1. tetragonal HfZrO4 [P-4m2], small electron polaron: r2SCAN energy gain upon self-trapping 0.44 eV, depth of the level below the bottom of the conduction band 1.43 eV, distortion energy E_dist 0.99 eV, activation energy for hopping 0.10 eV
2. Ba2Ta7.5Nb7.5O32 [R-3], randomly substituted solid solution: r2SCAN average Ta–O bond length 2.03 Å, average Nb–O bond length 2.05 Å
3. delafossite YCuO2 [R-3m], Mg-for-Y substitution (MgY): r2SCAN with HSE06 band edges (remark: further charges may be stable) ZPL energy for electron capture by the 0 charge state 3.24 eV, reorganization energy for electron capture by the q = 0 defect 0.58 eV, ⟨ħω⟩ (e⁻ capture, initial q = 0) 55 meV, HR factor S, lower limit (e⁻ capture, charge state 0) 10.6, classical nonradiative multiphonon (NMP) barrier for electron capture in charge state 0 3.05 eV, peak emission energy Eem for electron capture at charge 0 (if radiative) 2.66 eV
4. cubic ZnRh2Se4 [Fd-3m], missing Rh atom (VRh): r2SCAN with HSE06 band edges N_unpaired (q = -1) 0.00, N_unpaired (q = -2) 1
5. Bi3AlO6 [Cmc21], (110) surface, ending in O over Bi, O and Al, from the bulk band edges: HSE06 E_vac − E_CBM 2.50 eV
6. TlMoO2(PO4) [Fddd], (010) surface, ending in 2 O over 4 O, from the bulk band edges: HSE06 E_vac − E_VBM 7.35 eV
7. TbH2Br [R-3m], (0001) surface, ending in Br over Tb: r2SCAN+rVV10 γ_surf 0.13 J/m2
8. rhombohedral Ti5C4N [R-3m], (0001) surface, terminated by half a layer of N over Ti: r2SCAN γ_surf 3.25 J/m2
9. beta-ZnC2O4, (001) surface, terminated by O over O and C: r2SCAN energy of occupied surface states above the valence band maximum 0.10 eV, direction-averaged surface stress (tensile positive) 0.6 N/m
10. β-Si3N4 [P63/m], Ge on Si's site next to Mg on Si's site: HSE06 (remark: the host may rearrange around Ge_Si–Mg_Si(+1)) charge-state transition level (+/0) referenced to the VBM 0.04 eV, charge-state transition level (+/0) under the CBM 5.74 eV
11. monoclinic NaDyNiWO6 [P21], (001) surface, terminated by half a layer of Na2O2 over 2 O, from the bulk band edges: r2SCAN+U (remark: 4f levels left out) E_vac − E_CBM 1.74 eV
12. zircon-type HoAsO4, interstitial Ho (Ho_i), at the allowed chemical potentials that minimize its formation energy: r2SCAN with HSE06 band edges E_f(q = +3, EF = E_VBM) -4.40 eV, E_f(q = +2, EF = E_VBM) -0.73 eV, E_f(q = +1, EF = E_VBM) 1.49 eV, E_f(q = 0, EF = E_VBM) 5.96 eV, E_f(q = -1, EF = E_VBM) 10.22 eV
13. orthorhombic BiSbSe3 [Pnma], Se on Bi's site: HSE06 charge-state transition level (+/-) referenced to the VBM 0.64 eV, charge-state transition level (+/-) under the CBM 0.70 eV
14. monoclinic In3AlN4 [Cm], (010) surface, terminated by In3AlN4 over In3AlN4, from the bulk band edges: HSE06 E_vac − E_VBM 5.76 eV
15. monoclinic Cu2ZnSnTeSe3 [Cm], (110) surface, terminated by half a layer of Zn over Se and, on the other side, terminated by half a layer of Zn over Te: r2SCAN+rVV10 average surface energy of the two slab faces 0.61 J/m2, tensile surface stress averaged over both faces and all in-plane directions 0.0 N/m
16. triclinic Bi3SbO7 [P-1], F-for-O substitution (FO), 2i site, fractional coordinates 0.47, 0.38, 0.18, growth regime where this defect forms most readily: r2SCAN with HSE06 band edges E_f(q = +1, EF = E_VBM) -1.81 eV, E_f(q = 0, EF = E_VBM) 1.69 eV, E_f(q = -1, EF = E_VBM) 4.03 eV